Simulation summary

O diffusion along the coincidence interface of Ir(111) with O-terminated α-quartz SiO2(0001) (13:4 coincidence cell, rotation angle 13.9°, SiO2 strained by -0.4% and -0.4%) was studied in RPBE (remark: the same calculation in r2SCAN missed its lab check; an idealized interface; metastable, as the host can rebuild around the defect; may depend on the cell's width), where its barrier to interstitial diffusion of O along [-101] equals 1.04 eV and its barrier to interstitial diffusion of O along [1-21] equals 1.04 eV.
Within PBEsol, O diffusion along the Σ9 (221)[1-10] symmetric tilt grain boundary in fcc Cu (remark: the same calculation in r2SCAN missed its lab check) is found to have a barrier to interstitial diffusion of O along [1-10] of 0.13 eV and a barrier to interstitial diffusion of O along [11-4] of 1.09 eV.
Within PBEsol, bulk diffusion of O in fcc Ag (remark: the same calculation in r2SCAN missed its lab check) is found to have an activation energy for interstitial O migration of 0.47 eV.
Within RPBE, O diffusion along the coincidence-site-lattice interface between Mo(110) and N-terminated TiN(111) (14:13 coincidence cell, rotation angle 0.8°, TiN strained by 0.2% and -2.7%) (remark: the same calculation in r2SCAN missed its lab check; an idealized interface) is found to have a barrier to interstitial diffusion of O along [-111] of 1.60 eV and a barrier to interstitial diffusion of O along [1-12] of 1.60 eV.